Simulation summary

Within PBEsol, the solute Si on the (111) surface of Al (space group Fm-3m) (unreconstructed, with the B step (close-packed, with a triangular microfacet), on the vicinal (332) surface with terraces 13.1 Å wide, one Si per 8.5 Å of step, with Si as an adatom on the terrace, in an fcc hollow) (remark: not checked against measurements; on a coarse k-mesh) is found to have an energy above its best site as an adatom on the terrace of 0.03 eV.